Simulation summary

| Formula | Symmetry | Theory | Result |
|---|---|---|---|
| V6RhAl | Pm-3, no. 200 | r2SCAN meta-GGA | ħω_p (intraband, unscreened) 2.90 eV; position of the lowest plasmon resonance 10.35 eV; −Re(ε)/Im(ε) at a wavelength of 633 nm 0.19; solar absorptance αs (opaque) 33 %; visible light transmittance of a 10 nm film 14 %; mean ε2 over 800–2500 nm (interband only, no Drude term) 67 |
| MnNi5Sb | P4/mmm | r2SCAN meta-GGA | ħω_p (intraband, unscreened) 3.98 eV; lowest unscreened intraband plasma energy over electric-field directions 3.90 eV; position of the lowest plasmon resonance 13.18 eV; −Re(ε)/Im(ε) at a wavelength of 633 nm 0.47; solar absorptance αs (opaque) 34 %; visible light transmittance of a 10 nm film 20 % |
| In5Se | C2/m, no. 12 | r2SCAN meta-GGA | ħω_p (intraband, unscreened) 5.25 eV; lowest unscreened intraband plasma energy over electric-field directions 4.46 eV; position of the lowest plasmon resonance 11.98 eV; −Re(ε)/Im(ε) at a wavelength of 633 nm 0.58; solar absorptance αs (opaque) 28 %; visible light transmittance of a 10 nm film 18 % |
| TaAlSi | Fdd2 | r2SCAN meta-GGA | ħω_p (intraband, unscreened) 4.42 eV; position of the lowest plasmon resonance 19.55 eV; solar absorptance αs (opaque) 51 %; visible light transmittance of a 10 nm film 24 %; spectral width of the hyperbolic regime 0.00 eV; mean ε2 over 800–2500 nm (interband only, no Drude term) 16 |
| BaPt2Ga2 | Fddd, no. 70 | r2SCAN meta-GGA | ħω_p (intraband, unscreened) 2.47 eV; lowest unscreened intraband plasma energy over electric-field directions 1.81 eV; position of the lowest plasmon resonance 12.04 eV; solar absorptance αs (opaque) 48 %; visible light transmittance of a 10 nm film 36 %; spectral width of the hyperbolic regime 0.00 eV |
| Sr2Cu2In | Cmmm, no. 65 | r2SCAN meta-GGA | ħω_p (intraband, unscreened) 4.74 eV; lowest unscreened intraband plasma energy over electric-field directions 4.20 eV; position of the lowest plasmon resonance 10.13 eV; −Re(ε)/Im(ε) at a wavelength of 633 nm 1.0; solar absorptance αs (opaque) 35 %; visible light transmittance of a 10 nm film 49 % |
| Cu6Zn5Si | Cmmm, no. 65 | r2SCAN meta-GGA | ħω_p (intraband, unscreened) 7.82 eV; lowest unscreened intraband plasma energy over electric-field directions 7.23 eV; position of the lowest plasmon resonance 14.24 eV; −Re(ε)/Im(ε) at a wavelength of 633 nm 0.51; solar absorptance αs (opaque) 26 %; visible light transmittance of a 10 nm film 27 % |
| W2Ir9Pd | P4/mmm, no. 123 | r2SCAN meta-GGA | ħω_p (intraband, unscreened) 5.35 eV; lowest unscreened intraband plasma energy over electric-field directions 3.80 eV; −Re(ε)/Im(ε) at a wavelength of 633 nm 0.01; solar absorptance αs (opaque) 30 %; visible light transmittance of a 10 nm film 8 %; spectral width of the hyperbolic regime 0.00 eV |
| L12 Ni3Ge | Pm-3m | r2SCAN meta-GGA | ħω_p (intraband, unscreened) 1.94 eV; position of the lowest plasmon resonance 18.88 eV; −Re(ε)/Im(ε) at a wavelength of 633 nm 0.62; solar absorptance αs (opaque) 33 %; visible light transmittance of a 10 nm film 19 %; mean ε2 over 800–2500 nm (interband only, no Drude term) 59 |
| Sr2Au4Zn3Ge | P-4m2, no. 115 | r2SCAN meta-GGA | ħω_p (intraband, unscreened) 4.26 eV; lowest unscreened intraband plasma energy over electric-field directions 2.79 eV; position of the lowest plasmon resonance 8.95 eV; −Re(ε)/Im(ε) at a wavelength of 633 nm 0.87; solar absorptance αs (opaque) 29 %; visible light transmittance of a 10 nm film 25 % |
| RuCuGa2 | P4/mmm, no. 123 | r2SCAN meta-GGA | ħω_p (intraband, unscreened) 5.25 eV; lowest unscreened intraband plasma energy over electric-field directions 4.49 eV; position of the lowest plasmon resonance 18.06 eV; −Re(ε)/Im(ε) at a wavelength of 633 nm 0.06; solar absorptance αs (opaque) 46 %; visible light transmittance of a 10 nm film 29 % |
| FeNiAs | P4/nmm, no. 129 | r2SCAN meta-GGA | ħω_p (intraband, unscreened) 5.67 eV; lowest unscreened intraband plasma energy over electric-field directions 4.55 eV; position of the lowest plasmon resonance 18.90 eV; solar absorptance αs (opaque) 41 %; visible light transmittance of a 10 nm film 24 %; spectral width of the hyperbolic regime 0.00 eV |
| MgAu2Sn | Cmcm, no. 63 | r2SCAN meta-GGA | ħω_p (intraband, unscreened) 6.94 eV; lowest unscreened intraband plasma energy over electric-field directions 6.39 eV; position of the lowest plasmon resonance 10.63 eV; −Re(ε)/Im(ε) at a wavelength of 633 nm 1.5; solar absorptance αs (opaque) 18 %; visible light transmittance of a 10 nm film 20 % |
| V2FeRh | P4/mmm, no. 123 | r2SCAN meta-GGA | ħω_p (intraband, unscreened) 5.04 eV; lowest unscreened intraband plasma energy over electric-field directions 4.98 eV; position of the lowest plasmon resonance 12.14 eV; −Re(ε)/Im(ε) at a wavelength of 633 nm 0.19; solar absorptance αs (opaque) 37 %; visible light transmittance of a 10 nm film 21 % |
| Ca8MgRh2 | C2/m | r2SCAN meta-GGA | ħω_p (intraband, unscreened) 2.73 eV; lowest unscreened intraband plasma energy over electric-field directions 2.60 eV; position of the lowest plasmon resonance 8.86 eV; −Re(ε)/Im(ε) at a wavelength of 633 nm 0.66; solar absorptance αs (opaque) 37 %; visible light transmittance of a 10 nm film 46 % |
| TiPt9In2 | P4/mmm, no. 123 | r2SCAN meta-GGA | ħω_p (intraband, unscreened) 3.48 eV; lowest unscreened intraband plasma energy over electric-field directions 3.11 eV; position of the lowest plasmon resonance 23.81 eV; solar absorptance αs (opaque) 38 %; visible light transmittance of a 10 nm film 10 %; spectral width of the hyperbolic regime 0.00 eV |
| Sc3Ni20P6 | Fm-3m, no. 225 | r2SCAN meta-GGA | ħω_p (intraband, unscreened) 1.99 eV; position of the lowest plasmon resonance 19.92 eV; solar absorptance αs (opaque) 44 %; visible light transmittance of a 10 nm film 23 %; mean ε2 over 800–2500 nm (interband only, no Drude term) 42 |
| Sc5As4S | Immm, no. 71 | r2SCAN meta-GGA | ħω_p (intraband, unscreened) 3.51 eV; lowest unscreened intraband plasma energy over electric-field directions 3.41 eV; position of the lowest plasmon resonance 0.89 eV; width Δ(ħω) of the transparency band above the plasmon 0.00 eV; solar absorptance αs (opaque) 60 %; visible light transmittance of a 10 nm film 35 % |
| Mg12RuIn6 | R-3, no. 148 | r2SCAN meta-GGA | ħω_p (intraband, unscreened) 3.64 eV; position of the lowest plasmon resonance 11.97 eV; −Re(ε)/Im(ε) at a wavelength of 633 nm 0.68; solar absorptance αs (opaque) 25 %; visible light transmittance of a 10 nm film 14 %; spectral width of the hyperbolic regime 0.00 eV |
| SrMgPt4 | F-43m | r2SCAN meta-GGA | ħω_p (intraband, unscreened) 4.75 eV; position of the lowest plasmon resonance 22.94 eV; −Re(ε)/Im(ε) at a wavelength of 633 nm 0.40; solar absorptance αs (opaque) 36 %; visible light transmittance of a 10 nm film 27 %; mean ε2 over 800–2500 nm (interband only, no Drude term) 36 |
| NiRhGe2 | Pmn21, no. 31 | r2SCAN meta-GGA | ħω_p (intraband, unscreened) 3.55 eV; lowest unscreened intraband plasma energy over electric-field directions 2.68 eV; position of the lowest plasmon resonance 19.12 eV; solar absorptance αs (opaque) 47 %; visible light transmittance of a 10 nm film 21 %; spectral width of the hyperbolic regime 0.02 eV |
| LaY4Pd5 | P4/mmm, no. 123 | r2SCAN meta-GGA | ħω_p (intraband, unscreened) 5.19 eV; lowest unscreened intraband plasma energy over electric-field directions 4.02 eV; position of the lowest plasmon resonance 11.12 eV; −Re(ε)/Im(ε) at a wavelength of 633 nm 0.44; solar absorptance αs (opaque) 40 %; visible light transmittance of a 10 nm film 43 % |
| Sc6SeS5 | C2/m, no. 12 | r2SCAN meta-GGA | ħω_p (intraband, unscreened) 4.29 eV; lowest unscreened intraband plasma energy over electric-field directions 3.52 eV; position of the lowest plasmon resonance 2.78 eV; width Δ(ħω) of the transparency band above the plasmon 0.00 eV; −Re(ε)/Im(ε) at a wavelength of 633 nm 1.7; solar absorptance αs (opaque) 32 % |
| Sc2CoAu | P4/mmm | r2SCAN meta-GGA | ħω_p (intraband, unscreened) 4.84 eV; lowest unscreened intraband plasma energy over electric-field directions 4.55 eV; position of the lowest plasmon resonance 12.60 eV; solar absorptance αs (opaque) 48 %; visible light transmittance of a 10 nm film 37 %; spectral width of the hyperbolic regime 0.00 eV |
| Nb2(PO4)3 | C2/c, no. 15 | r2SCAN meta-GGA | ħω_p (intraband, unscreened) 0.55 eV; lowest unscreened intraband plasma energy over electric-field directions 0.17 eV; position of the lowest plasmon resonance 0.80 eV; width Δ(ħω) of the transparency band above the plasmon 0.00 eV; solar absorptance αs (opaque) 89 %; visible light transmittance of a 10 nm film 98 % |
| NiSbS | P213 | r2SCAN meta-GGA | ħω_p (intraband, unscreened) 2.47 eV; position of the lowest plasmon resonance 6.21 eV; solar absorptance αs (opaque) 49 %; visible light transmittance of a 10 nm film 28 %; mean ε2 over 800–2500 nm (interband only, no Drude term) 29 |
| BaPdAl4 | Pmma, no. 51 | r2SCAN meta-GGA | ħω_p (intraband, unscreened) 3.37 eV; lowest unscreened intraband plasma energy over electric-field directions 2.93 eV; position of the lowest plasmon resonance 12.19 eV; solar absorptance αs (opaque) 42 %; visible light transmittance of a 10 nm film 21 %; spectral width of the hyperbolic regime 0.00 eV |
| CaPd5Au7 | Imm2, no. 44 | r2SCAN meta-GGA | ħω_p (intraband, unscreened) 4.54 eV; lowest unscreened intraband plasma energy over electric-field directions 4.35 eV; −Re(ε)/Im(ε) at a wavelength of 633 nm 0.34; solar absorptance αs (opaque) 37 %; visible light transmittance of a 10 nm film 31 %; spectral width of the hyperbolic regime 0.00 eV |
| Nb2V5Mo4 | P-1 | r2SCAN meta-GGA | ħω_p (intraband, unscreened) 5.56 eV; lowest unscreened intraband plasma energy over electric-field directions 4.97 eV; position of the lowest plasmon resonance 10.92 eV; −Re(ε)/Im(ε) at a wavelength of 633 nm 0.12; solar absorptance αs (opaque) 33 %; visible light transmittance of a 10 nm film 15 % |
| YZr2Ga4 | I4/mmm, no. 139 | r2SCAN meta-GGA | ħω_p (intraband, unscreened) 3.90 eV; lowest unscreened intraband plasma energy over electric-field directions 3.22 eV; position of the lowest plasmon resonance 14.79 eV; solar absorptance αs (opaque) 47 %; visible light transmittance of a 10 nm film 27 %; spectral width of the hyperbolic regime 0.00 eV |
| Zr2Cu4Zn5 | Fmmm, no. 69 | r2SCAN meta-GGA | ħω_p (intraband, unscreened) 3.10 eV; lowest unscreened intraband plasma energy over electric-field directions 2.30 eV; position of the lowest plasmon resonance 13.22 eV; −Re(ε)/Im(ε) at a wavelength of 633 nm 0.31; solar absorptance αs (opaque) 38 %; visible light transmittance of a 10 nm film 22 % |
| Cu6AuAl | P-6m2 | r2SCAN meta-GGA | ħω_p (intraband, unscreened) 6.85 eV; lowest unscreened intraband plasma energy over electric-field directions 6.41 eV; position of the lowest plasmon resonance 11.37 eV; −Re(ε)/Im(ε) at a wavelength of 633 nm 1.5; solar absorptance αs (opaque) 23 %; visible light transmittance of a 10 nm film 34 % |